Simulation summary

## VN (P-6m2), indium diffusing by the vacancy mechanism, occupying the V lattice site, associated with a missing V atom
r²SCAN results
remark: not checked against measurements; a structure wasn't relaxed in its final electronic state; activation energies built on it missed their lab check
in-plane migration barrier, (001) plane: 2.53 eV
upper-bound activation energy for migration in three dimensions: 2.96 eV
highest saddle-point energy for solute jumps, relative to the most stable solute–vacancy pair: 1.32 eV

## IrSi (Pnma), rhenium diffusing by the vacancy mechanism, substitutional on the Ir site, paired with an Ir vacancy, b < a < c setting
optB86b-vdW on r²SCAN geometries results
remark: not checked against measurements; activation energies built on it missed their lab check
Em along [010]: 2.75 eV
upper-bound activation energy for migration in three dimensions: 2.84 eV
highest saddle-point energy for solute jumps, relative to the most stable solute–vacancy pair: 2.82 eV

## IrO2 (P4_2/mnm), gold diffusing by the vacancy mechanism, occupying the Ir lattice site, associated with a missing Ir atom
r²SCAN results
remark: not checked against measurements; a structure wasn't relaxed in its final electronic state; activation energies built on it missed their lab check
in-plane migration barrier, (001) plane: 4.64 eV
upper-bound activation energy for migration in three dimensions: 4.89 eV
highest saddle-point energy for solute jumps, relative to the most stable solute–vacancy pair: 3.86 eV

## diffusion of the Sc self-interstitial along the Σ3 (112)[1-10] symmetric tilt grain boundary in L12 Al3Sc
r²SCAN results
remark: not checked against measurements; a path might leave an antisite behind
activation energy for migration along [1-10]: 2.39 eV

## WSi2 (I4/mmm), V_Si center
r²SCAN results
remark: this method missed its lab check on diffusion in compounds
basal-plane migration energy: 0.67 eV
migration barrier along c: 1.29 eV

## TiSi (Pnma), bismuth diffusing by the vacancy mechanism, Si-site substitution plus Si vacancy, b < c < a cell convention
RPBE on r²SCAN geometries results
remark: not checked against measurements; an upper bound; activation energies built on it missed their lab check
Em along [010]: 3.47 eV
upper-bound activation energy for migration in three dimensions: 4.06 eV
highest saddle-point energy for solute jumps, relative to the most stable solute–vacancy pair: 0.26 eV

## ZrC (Fm-3m), niobium diffusing by the vacancy mechanism, occupying the Zr lattice site, associated with a missing Zr atom
PBEsol on r²SCAN geometries results
remark: not checked against measurements; a lower path may be missing; may be too low, as another hop didn't converge; activation energies built on it missed their lab check
Em (3D): 4.98 eV
highest saddle-point energy for solute jumps, relative to the most stable solute–vacancy pair: 4.98 eV

## Ni3Si (Pm-3m), tungsten diffusing by the vacancy mechanism, occupying the Ni lattice site, associated with a missing Ni atom
RPBE on r²SCAN geometries results
remark: not checked against measurements; an upper bound; activation energies built on it missed their lab check
Em (3D): 0.82 eV
highest saddle-point energy for solute jumps, relative to the most stable solute–vacancy pair: 0.73 eV

## Ti (P6_3/mmc), hafnium diffusing by the vacancy mechanism, occupying the Ti lattice site, associated with a missing Ti atom
optB86b-vdW on r²SCAN geometries results
remark: not checked against measurements; a structure wasn't relaxed in its final electronic state
in-plane migration barrier, (001) plane: 0.53 eV
upper-bound activation energy for migration in three dimensions: 0.53 eV
highest saddle-point energy for solute jumps, relative to the most stable solute–vacancy pair: 0.32 eV
Eb(solute–vacancy), with Eb > 0 for attraction: 0.10 eV

## Ti5Si3 (P6_3/mcm), gallium interstitial migration
r²SCAN results
remark: not checked against measurements
Em along [001]: 1.99 eV
upper-bound activation energy for migration in three dimensions: 4.64 eV
formation energy of the highest transition state for Ga migration, referenced to bulk Ga: 2.51 eV
E_int − E_min, with E_int for the true interstitial and E_min for the lowest-energy form, on a host site: 0.19 eV
activation energy for migration as a true interstitial, with no stop on a host atom's site: 1.80 eV

## ZrB2 (P6/mmm), Rh migration by the vacancy mechanism, on Zr's site, paired with a vacancy of Zr
optB86b-vdW on r²SCAN geometries results
remark: not checked against measurements; activation energies built on it missed their lab check
in-plane migration barrier, (001) plane: 4.68 eV
highest saddle-point energy for solute jumps, relative to the most stable solute–vacancy pair: 2.50 eV

## TiTaN2 (I4_1/amd), cadmium diffusing by the vacancy mechanism, alloy with ordered site occupancy, diffusing atom at a N lattice site, forming a pair with a missing N atom
r²SCAN results
remark: not checked against measurements; activation energies built on it missed their lab check
Em along [010]: 2.45 eV
upper-bound activation energy for migration in three dimensions: 2.53 eV
highest saddle-point energy for solute jumps, relative to the most stable solute–vacancy pair: 1.57 eV

## V2N (P-31m), osmium diffusing by the vacancy mechanism, occupying the V lattice site, associated with a missing V atom
r²SCAN results
remark: not checked against measurements; activation energies built on it missed their lab check
in-plane migration barrier, (001) plane: 2.94 eV
upper-bound activation energy for migration in three dimensions: 4.21 eV
highest saddle-point energy for solute jumps, relative to the most stable solute–vacancy pair: 2.94 eV

## Nb2N (P-31m), gallium interstitial migration
r²SCAN results
remark: not checked against measurements
in-plane migration barrier, (001) plane: 1.84 eV
Em (3D): 3.13 eV
formation energy of the highest transition state for Ga migration, referenced to bulk Ga: 6.16 eV
E_int − E_min, with E_int for the true interstitial and E_min for the lowest-energy form, on a host site: 0.50 eV
activation energy for migration as a true interstitial, with no stop on a host atom's site: 1.34 eV

## RuSi (Pm-3m), lanthanum diffusing by the vacancy mechanism, occupying the Si lattice site, associated with a missing Si atom
RPBE on r²SCAN geometries results
remark: not checked against measurements; activation energies built on it missed their lab check
Em (3D): 1.41 eV
highest saddle-point energy for solute jumps, relative to the most stable solute–vacancy pair: 0.85 eV

## MoSi2 (I4/mmm), vanadium interstitial migration
RPBE on r²SCAN geometries results
remark: not checked against measurements
in-plane migration barrier, (001) plane: 0.76 eV
Em (3D): 1.99 eV

## diffusion of the pair of substitutional Ni and a vacancy on Cu sites along the (112)[1-10] symmetric tilt grain boundary in θ-CuAl2
GGA-PBEsol results
remark: not checked against measurements; a path might leave an antisite behind; a lower path may exist
activation energy for migration along [1-10]: 2.46 eV
activation energy for migration along [11-1]: 2.46 eV
lowest activation energy for migration along the boundary minus that in the bulk: 0.95 eV
migration barrier in the easiest direction minus the bulk's, plus the segregation energy: -0.07 eV

## NbC (Fm-3m), gold diffusing by the vacancy mechanism, occupying the Nb lattice site, associated with a missing Nb atom
optB86b-vdW on r²SCAN geometries results
remark: not checked against measurements; an upper bound; activation energies built on it missed their lab check
Em (3D): 3.49 eV

## Nb (Im-3m), lanthanum diffusing by the vacancy mechanism, occupying the Nb lattice site, associated with a missing Nb atom
r²SCAN results
remark: not checked against measurements
Em (3D): 1.50 eV
highest saddle-point energy for solute jumps, relative to the most stable solute–vacancy pair: 1.50 eV
Eb(solute–vacancy), with Eb > 0 for attraction: 1.38 eV

## diffusion of the pair of substitutional Ag and a vacancy on Ru sites along the Σ3 (111)[1-10] symmetric tilt grain boundary in CsCl-type RuAl
r²SCAN results
remark: not checked against measurements
activation energy for migration along [1-10]: 3.30 eV
activation energy for migration along [11-2]: 3.30 eV
lowest activation energy for migration along the boundary minus that in the bulk: 1.04 eV
migration barrier in the easiest direction minus the bulk's, plus the segregation energy: -0.12 eV

## Pd2Si (P-62m), gold diffusing by the vacancy mechanism, occupying the Pd lattice site, associated with a missing Pd atom
r²SCAN results
remark: not checked against measurements; activation energies built on it missed their lab check
Em along [001]: 1.04 eV
upper-bound activation energy for migration in three dimensions: 1.10 eV
highest saddle-point energy for solute jumps, relative to the most stable solute–vacancy pair: 0.79 eV

## Ni (Fm-3m), Zr migration by the vacancy mechanism, path: the lowest for long-range travel, on Ni's site, paired with a vacancy of Ni
GGA-PBEsol results
barrier height for migration: 1.36 eV

## Ta2C (P-3m1), Zn migration by the vacancy mechanism, on Ta's site, paired with a vacancy of Ta
RPBE on r²SCAN geometries results
remark: not checked against measurements; activation energies built on it missed their lab check
in-plane migration barrier, (001) plane: 3.54 eV
upper-bound activation energy for migration in three dimensions: 5.43 eV
highest saddle-point energy for solute jumps, relative to the most stable solute–vacancy pair: 1.51 eV

## diffusion of the pair of substitutional C and a vacancy on N sites along the Σ3 (111)[1-10] symmetric tilt grain boundary in rock-salt TiN
r²SCAN results
remark: not checked against measurements
activation energy for migration along [1-10]: 4.01 eV
activation energy for migration along [11-2]: 4.01 eV
lowest activation energy for migration along the boundary minus that in the bulk: -0.53 eV
migration barrier in the easiest direction minus the bulk's, plus the segregation energy: -0.72 eV

## diamond (C), V_C-mediated Bi_C diffusion, path: the lowest for long-range travel, charge -1
r²SCAN results
remark: depends on the cell's size
barrier height for migration: 10.46 eV

## NbSi2 (P6_222), iron diffusing by the vacancy mechanism, occupying the Nb lattice site, associated with a missing Nb atom
optB86b-vdW on r²SCAN geometries results
remark: not checked against measurements; an upper bound; activation energies built on it missed their lab check
Em (3D): 4.70 eV
highest saddle-point energy for solute jumps, relative to the most stable solute–vacancy pair: 4.27 eV

## V2AlC (P63/mmc), Y migration by the vacancy mechanism, on Al's site, paired with a vacancy of Al
r²SCAN results
remark: not checked against measurements; an upper bound; activation energies built on it missed their lab check
in-plane migration barrier, (001) plane: 0.91 eV
highest saddle-point energy for solute jumps, relative to the most stable solute–vacancy pair: 0.28 eV

## TaN (P-6m2), Mg migration by the interstitial mechanism
optB86b-vdW on r²SCAN geometries results
remark: not checked against measurements
in-plane migration barrier, (001) plane: 2.97 eV
upper-bound activation energy for migration in three dimensions: 4.54 eV
formation energy of the highest transition state for Mg migration, referenced to bulk Mg: 12.81 eV

## OsAl (Pm-3m), antimony diffusing by the vacancy mechanism, occupying the Al lattice site, associated with a missing Al atom
PBEsol on r²SCAN geometries results
remark: not checked against measurements; an upper bound; activation energies built on it missed their lab check
Em (3D): 4.00 eV
highest saddle-point energy for solute jumps, relative to the most stable solute–vacancy pair: 3.77 eV

## CaF2 (Fm-3m), Cd migration by the vacancy mechanism, path: the lowest for long-range travel, on Ca's site, paired with a vacancy of Ca, charge -2
GGA-PBEsol results
remark: not checked against measurements
barrier height for migration: 1.99 eV

## Mo3Al (Pm-3n), bismuth diffusing by the vacancy mechanism, occupying the Mo lattice site, associated with a missing Mo atom
r²SCAN results
remark: not checked against measurements; an upper bound; activation energies built on it missed their lab check
Em (3D): 4.42 eV
highest saddle-point energy for solute jumps, relative to the most stable solute–vacancy pair: 3.40 eV

## anatase TiO2 (I41/amd), Cr migration by the interstitial mechanism, path: the lowest for long-range travel, charge +3
HSE results
remark: not checked against measurements
barrier height for migration: 1.18 eV